Calculated properties

At the HSE06 on r2SCAN geometries level, a Zn atom (bonded to 3 O; 3.43 Å from the defect) at an O vacancy holding one H (charge +1; as H on metal; the missing O was bonded to 1 Ga and 2 Zn; nearest metals Ga at 1.8 Å, Zn at 1.9 Å, Zn at 2.1 Å, Zn at 2.9 Å and Ga at 3.3 Å) in amorphous multicomponent oxide with In, Ga and Zn cations in a mole ratio of 2:1:3 (remark: such values missed their lab check; a learned potential made the glass) shows a C_Q(⁶⁷Zn) of 51.7 MHz.

At the r2SCAN on HSE06 geometries level, a nearest-neighbor C_O–Hf_Zr pair in monoclinic ZrO₂ [P2₁/c, no. 14] (charge +3, spin 1/2, on the O site with 3 Zr at a mean 2.09 Å, about C1 symmetry, nucleus: O with 4 Zr at 2.10 to 2.32 Å, 4.22 Å from the atom with the most spin) (remark: in a test radical the isotropic part was over 25% off the all-electron value) shows a Fermi contact hyperfine coupling a_iso of ¹⁷O of -7.93 MHz and a uniaxial hyperfine constant b of the oxygen-17 nucleus (A∥ = a + 2b) of -2.36 MHz.

According to HSE06 on r2SCAN geometries, an O atom (bonded to 2 In and 2 Ga; to 1 In and 2 Ga without the defect; 3.43 Å from the defect) at interstitial H (charge -1; as H on metal; nearest metals Ga at 1.6 Å, In at 2.1 Å, Ga at 2.8 Å, Ga at 2.8 Å and Ga at 2.8 Å) in non-crystalline In-Ga oxide of metal composition In:Ga = 1:2 (remark: such values missed their lab check; a learned potential made the glass; usually not the lowest form at this charge) has a ¹⁷O C_Q of 4.48 MHz.

According to r2SCAN, an O atom (bonded to 3 In and 1 Zn; 3.29 Å from the defect) at interstitial H (charge -1; as a hydroxyl; nearest metals In at 2.6 Å, In at 2.8 Å, In at 2.8 Å, In at 2.8 Å and In at 2.8 Å) in non-crystalline In-Zn oxide of metal composition In:Zn = 5:1 (remark: not checked against measurements; a learned potential made the glass; it may ionize in a larger cell; metals trap two of the electrons, and in HSE06 such forms are almost never as stable as charge +1; includes a lasting rearrangement of the glass; without the cell's charged background, about 0.2 eV higher per unit of positive charge; with the core hole its sign may differ) has an initial-state oxygen 1s core-electron binding energy minus its mean value in the film without defects of 0.50 eV and an O 1s binding energy shift without final-state effects, relative to the same atom in the absence of the defect of 0.11 eV.

According to harmonic transition-state theory on r2SCAN+rVV10//rev-vdW-DF2, the elementary step Co(CH₂CHCH₂)(CO)₃* + * → Co(CH₂CHCH₂)(CO)₂* + CO* on Co(0001) (remark: the same calculation in rev-vdW-DF2 missed its lab check on barriers; a ligand is bound by another atom than usual; its magnetic state may differ from rev-vdW-DF2's; it probably has a faster way to split; the saddle is mainly another motion than the bond's breaking) has a log10 of the forward rate coefficient in s⁻¹ at 200 °C of 9.8, a log10 of the forward rate coefficient in s⁻¹ at 300 °C of 10.3 and a log10 of the forward rate coefficient in s⁻¹ at 400 °C of 10.6.

At the r2SCAN+rVV10 level, a surface Si atom (bonded to O and 2 C, and to O of the adsorbate; 1.5 Å below the adsorbate-free surface's top heavy atom) beside reacted 2,2,6,6-tetramethyl-3,5-heptanedione (enol) (turned into C12H23O2 (with CH3 from the slab, on Si)) on amorphous SiO₂ (OSiMe3: 2.1 nm⁻², OH: 2.1 nm⁻²) (at a coverage of 0.69/nm²) (remark: one small patch, and a learned potential made the glass; the surface is metastable, as it has a lower form; other products may be lower) shows a d(Si–O) of 1.65 Å, a minimum Si–C bond length of 1.85 Å, a longest Si-C bond distance of 1.86 Å and a Si–O(ads) bond length of 1.65 Å.

According to r2SCAN+rVV10, a w-ZnO(0001) parallel-plate capacitor (RhAl(110) plates, shorted, V = 0) (8-cation-layer film, RhAl (CsCl structure) strained to the film lattice, abrupt monodomain model, polarization pointing from the first layer to the last) (remark: not checked against measurements; the electrode is strained by up to 6.0%) has an electronic density of states D(EF) in cation layer 1 of 0.026 per eV per cation, an electronic density of states D(EF) in cation layer 2 of 0.0048 per eV per cation, an electronic density of states D(EF) in cation layer 3 of 0.0020 per eV per cation, an electronic density of states D(EF) in cation layer 4 of 0.0010 per eV per cation, an electronic density of states D(EF) in cation layer 5 of 0.00054 per eV per cation and an electronic density of states D(EF) in cation layer 6 of 0.00077 per eV per cation.

According to HISS, an In vacancy near the HfO₂/InAs(001) interface with In termination (0.2 Å in from the HfO₂-covered, cation-terminated bottom (001) surface of InAs, interface 2, site coordinated to 2 As and 3 O) (remark: one site in one model; shallow levels aren't counted; includes a wider rearrangement of the stack; the defect moves or rebonds away from this site) has a stable charge state for EF from EV to EC in InAs of 1 e.